{"compound": "S₄TeZr", "space_group": "P2/m", "system": "2D slab, 2 layers", "method": "DFT-LDA", "remark": "doubtful", "effective mass of electrons [m_0]": 0.39}
{"compound": "ordered Hg₀.₂Zn₀.₈Te", "space_group": "I4̄m2", "method": "r2SCAN+D3(BJ)+SOC", "remark": "doubtful: it includes the strain energy of another functional's geometry", "formation energy [eV per atom]": -0.44}
{"compound": "F₄NiSr (0 1 0)", "space_group": "Cmc2₁", "system": "21.5 Å film", "method": "HISS", "remark": "not the ground state", "net magnetic moment μ [μ_B/atom]": 0.33}
{"compound": "Ti5Ge3", "space_group": "P63/mcm", "system": "Sc substituting for Ge, 1 in 12", "method": "DFT (PBEsol)", "substitution energy E_sub [eV]": 3.72}
{"compound": "VPd2Cu", "space_group": "Fmmm", "method": "r2SCAN+rVV10", "electronic DOS in a window of about ±0.4 eV centered on the Fermi energy [states/eV per atom]": 0.669, "maximum atom-resolved spin moment [μ_B]": 1.867}
{"compound": "TiCu2Al3", "space_group": "Pm", "system": "neutral Cu vacancy (11-fold site), 24-atom cell", "method": "DFT (PBEsol)", "electronic DOS in a window of about ±0.4 eV centered on the Fermi energy [states/eV per atom]": 0.465}
{"compound": "LiNb₂O₄", "space_group": "Pnnm", "system": "neutral Nb vacancy, 28-atom cell", "method": "DFT (PBEsol)", "mean outward relaxation of the nearest neighbours around the defect [Å]": 0.108, "max. displacement of host atoms [Å]": 1.762}
{"compound": "AgAl₃Au₄Ca₂", "space_group": "C222", "system": "Hg dopant on an Al site (5-fold site), 1 in 9", "method": "DFT (PBEsol)", "substitution energy E_sub [eV]": 0.77}
{"compound": "GaKSe₂", "space_group": "C2/c", "method": "PET-OMat-S+D3(BJ) (machine-learned potential)", "VRH shear modulus G [GPa]": 8.94, "Hill-averaged Young's modulus [GPa]": 23.36, "ν_H": 0.307, "longitudinal wave speed c_L in a polycrystal [km s⁻¹]": 2.887, "polycrystalline transverse sound velocity [km s⁻¹]": 1.524, "θ_D from the mean sound velocity [K]": 165.5}
{"compound": "Cu₄PdPt₃", "space_group": "Im3̄m", "method": "PET-OMAD-S (machine-learned potential)", "highest zone-center phonon frequency of the computed cell [cm^-1]": 239.7, "enthalpy of mixing ΔH_mix from the Pm3̄m end members PdCu and PtCu [meV per atom]": -11.05}
{"compound": "NiSc₆Zn₅ (0 1 0)", "space_group": "Cmmm", "system": "6.9 Å film", "method": "DFT (PBEsol)", "calculated band gap [eV]": 0.00}
{"compound": "2H-YCuO2", "space_group": "P63/mmc", "method": "HSE06 hybrid DFT", "volume [Å^3/atom]": 15.3}
{"compound": "NiSiZr (1 0 0)", "space_group": "Imm2", "system": "3.9 Å film", "method": "PET-OMat-S (machine-learned potential)", "surface energy γ [J/m^2]": 2.10}
{"compound": "CoLa₂NiO₆ (112̄0)", "space_group": "R3̄", "system": "8.1 Å film", "method": "r2SCAN meta-GGA", "surface energy γ [J/m^2]": 1.24}
{"compound": "La₂O₇Ti₂", "system": "(110) thin film, about 12 Å thick (on the ordered crystal's own axes), with S for the outermost O", "method": "r2SCAN meta-GGA", "valence band maximum below the vacuum level [eV]": 6.54}
{"compound": "Al₂Ca₃Ir₆Nb₃Zn", "space_group": "F222", "method": "r2SCAN-L", "calculated band gap [eV]": 0.00}
{"compound": "Cu2HgSiSeTe3", "space_group": "Cm", "system": "Zn substituting for Hg, 1 in 4", "method": "DFT (PBEsol)", "substitution energy E_sub [eV]": -0.44}
{"compound": "HgO₂Rb₂", "space_group": "I4/mmm", "system": "Li dopant on a Hg site, 1 in 9", "method": "TASK", "cell spin magnetic moment [μ_B]": 1, "maximum atom-resolved spin moment [μ_B]": 0.387}
{"compound": "Ba₃IrO₆", "space_group": "C2/m", "method": "HSE06 hybrid DFT", "remark": "not the ground state; doubtful: it includes the strain energy of another functional's geometry", "formation energy [eV per atom]": -2.01}
{"compound": "GaIrMnPt", "space_group": "I4̄m2", "system": "Al dopant on a Ga site, 1 in 8", "method": "r2SCAN meta-GGA", "electronic DOS in a window of about ±0.4 eV centered on the Fermi energy [states/eV per atom]": 0.235, "spin polarisation near the Fermi level [%]": 1.28, "cell spin magnetic moment [μ_B]": 0.105, "maximum atom-resolved spin moment [μ_B]": 3.976}
{"compound": "La2SeSTe4", "space_group": "Amm2", "method": "rVV10", "volume [Å^3/atom]": 30.5}
{"compound": "AgAl₃AsPTe₂", "space_group": "I2₁2₁2₁", "method": "HSE06 hybrid DFT", "average distance d_avg from P to the 4 nearest atoms [Å]": 2.412}
{"compound": "Hf2WSi2", "space_group": "P4/mbm", "system": "(100) surface, 6.6 Å film", "method": "r2SCAN+SOC", "electronic DOS in a window of about ±0.2 eV centered on the Fermi energy [states/eV per atom]": 0.823}
{"compound": "CoC6N6H3", "space_group": "P-31m", "system": "neutral H vacancy, 32-atom cell, from the pure elements", "method": "HSE06 hybrid DFT", "remark": "doubtful: it includes the strain energy of another functional's geometry", "defect formation enthalpy ΔH_f [eV]": 4.28}